- Ga2Ta (No. 141): r2SCAN meta-GGA heat of formation -0.2 eV/atom
- Ni3CoLa2Ge4 (No. 115): r2SCAN meta-GGA heat of formation -0.7 eV/atom
- TaH2 (No. 225): r2SCAN meta-GGA heat of formation -0.1 eV/atom
- AsS (Pbcn): r2SCAN+rVV10 heat of formation -0.1 eV/atom; vs experiment: AsS (realgar (α), P21/c): formation enthalpy = -31.3 kJ/mol (298 K)
- Al4Ni2YCa (No. 38): r2SCAN meta-GGA heat of formation -0.6 eV/atom
- Cu2ZnHfS4 (I-42m): r2SCAN meta-GGA heat of formation -0.9 eV/atom
- Li2HgSiTe4 (I-42m): r2SCAN+rVV10 heat of formation -0.5 eV/atom
- Au5InSb2 (P21/m): r2SCAN meta-GGA heat of formation 0.0 eV/atom
- C20H11Br2NO2 (No. 2): r2SCAN+rVV10 heat of formation 0.0 eV/atom
- La2Sc3Ge4 (P21/c): r2SCAN meta-GGA heat of formation -1.0 eV/atom
- Sn3YLa5 (No. 193): r2SCAN meta-GGA heat of formation -0.7 eV/atom
- Ca6Bi3P (C2/m): r2SCAN+rVV10 heat of formation -1.0 eV/atom
- Pd6BiTe (P4/mmm): r2SCAN meta-GGA heat of formation -0.2 eV/atom
- ordered Ba0.75Sr0.25Zn2 (No. 156): r2SCAN meta-GGA heat of formation -0.2 eV/atom
- ZnAu8Ni2 (No. 12): r2SCAN meta-GGA heat of formation 0.0 eV/atom
- FeRb2F4 (No. 139): r2SCAN+U heat of formation -2.8 eV/atom
- Sc2C (Fd-3m): r2SCAN meta-GGA heat of formation -0.6 eV/atom
- HfK2I2Br4 (No. 139): r2SCAN+rVV10 heat of formation -1.6 eV/atom
- C13H8Cl2N6O2 (No. 2): r2SCAN+rVV10 heat of formation 0.0 eV/atom
- Rb2NiPu3O12 (P-1): r2SCAN+U heat of formation -2.2 eV/atom
- HgAsP (No. 8): r2SCAN+rVV10 heat of formation 0.0 eV/atom
- AlAu4Pd (No. 38): r2SCAN meta-GGA heat of formation -0.2 eV/atom
- BaTe3 (No. 51): r2SCAN+rVV10 heat of formation -1.0 eV/atom
- UPuO4 (R-3m): r2SCAN+U heat of formation -3.7 eV/atom